Crystal; Symmetry; Case; Functional; Remark; Result
gaseous Ni(CO)2(CNMe); -; name: dicarbonyl(methyl isocyanide)nickel; G0W0@ωB97X-D3(BJ)//ωB97X-D3(BJ); not checked against measurements; "binding energy of occupied level 1, counted from the highest, with levels of like energy grouped 7.3 eV; binding energy of occupied level 2, counted from the highest, with levels of like energy grouped 7.3 eV; binding energy of occupied level 3, counted from the highest, with levels of like energy grouped 7.5 eV; binding energy of occupied level 4, counted from the highest, with levels of like energy grouped 7.6 eV; binding energy of occupied level 5, counted from the highest, with levels of like energy grouped 7.8 eV; binding energy of occupied level 6, counted from the highest, with levels of like energy grouped 13.0 eV"
reaction Co(tmeda)Cl2* + Si* → Co(tmeda)Cl* + SiCl* on Co/Si-terminated CoSi2(110); -; tmeda: tetramethylethylenediamine; rev-vdW-DF2; -; "transition-state Co–Cl bond length for the bond being broken 3.09 Å; Cl–Si distance in the transition state, forming bond 2.76 Å; absolute value of the transition-state imaginary frequency, frozen slab 65 cm^-1; net charge on the adsorbate at the saddle point (Bader partitioning) -0.16 e; ZPE(TS) − ZPE(reactant state) -0.02 eV"
zinc-blende gallium phosphide; F-43m; manganese incorporated on the gallium sublattice (Mn_Ga), net spin moment: 4 μB for charge 0, 5 μB for charge -1; HISS; "from an extrapolated curve; such values missed their lab check"; "lattice relaxation energy in charge state 0, starting from the relaxed structure of charge state -1 0.10 eV; Huang–Rhys factor S for relaxation in charge state 0 from the geometry of charge state -1 4.3"
the gas-phase dissociative ionization e⁻ + Y(NH2)(NMe2)2 → Y(NH2)(NMe2) + NMe2⁺ (rearranged) + 2 e⁻; -; -; ωB97M-V//ωB97X-D3(BJ); not checked against measurements; 0 K thermochemical limit for the reaction 9.37 eV
gaseous SeH(OMe); -; name: hydrido(methoxo)selenium; binary-encounter-Bethe (BEB) theory on G0W0 levels//ωB97X-D3(BJ); not checked against measurements; "electron-impact total ionization cross section (TICS) at 70 eV 9.38 Å²; electron-impact total ionization cross section (TICS) at 100 eV 9.07 Å²; electron-impact total ionization cross section (TICS) at 200 eV 7.14 Å²; electron-impact total ionization cross section (TICS) at 500 eV 4.16 Å²; electron-impact total ionization cross section (TICS) at 1000 eV 2.52 Å²"
3-layer stack of α-In2Se3-type Ga2Se3 (fourfold side up) in AcBbA BaCcB CbAaC stacking; -; anion positions in capital letters, lowest atomic plane first; rev-vdW-DF2 with spin-orbit coupling; "not checked against measurements; rough, as the gap is nearly or fully closed; a negative gap means that bands overlap"; calculated E_gap -0.07 eV
amorphous phase of Hf2Si2O5N2; -; one He atom, at one cell's bottleneck, in a ring of 2 Hf, 2 Si, 2 N and 2 O atoms, centred 1.84 Å from the nearest atom of the undisturbed glass, closest contact He to O 2.06 Å; r2SCAN+rVV10; a learned potential made the glass; "hop length 4.3 Å; greatest start-to-end displacement of an atom of the glass matrix in the activated hop 0.5 Å; barrier height of that single hop above the higher of its two minima, at coarser numerical settings 1.01 eV; single-hop migration barrier from the deeper site (coarser settings) 1.46 eV"
gas-phase abstraction Pt(MeCp)(CH3)3 + O → Pt(MeCp)(CH2)(CH3)2 + OH; -; -; ωB97X-D3(BJ); -; "S(products) − S(reactants) at 298 K and 1 bar 27.5 J/(mol K); ΣZPE(products) − ΣZPE(reactants) -14.6 kJ/mol"